With r2SCAN, we obtain for diffusion of interstitial Sb in TaB2 (P6/mmm) a Bader charge of Sb (in the lowest state) of -0.14 e, a magnetic moment of Sb (in the lowest state) of 0 μB, a relaxation volume (in the lowest state) of 35.8 Å³, a shortest Sb-B distance (in the lowest state) of 2.39 Å and a shortest Sb-Ta distance (in the lowest state) of 2.57 Å. Calculations on Sb interstitial in a-SiBCN with 8% H (total cell charge +4, mean over cells of the lowest-energy site) with r2SCAN (remark: the glass is a bond-switching model; the guest binds to a flaw of the glass in some cells) yield a Bader charge of Sb of 1.16 e and a net spin moment of 1 μB. With r2SCAN, we obtain for interstitial Sb in amorphous W4N (inserted into the largest voids, then relaxed, average over sites) (remark: a learned potential made the glass) a Bader charge of Sb (at the easiest hop's saddle) of -0.38 e, a Bader volume of Sb (at the easiest hop's saddle) of 20.3 Å³, a magnetic moment of Sb (at the easiest hop's saddle) of 0 μB and a distance from Sb to its nearest atom (at the easiest hop's saddle) of 2.57 Å.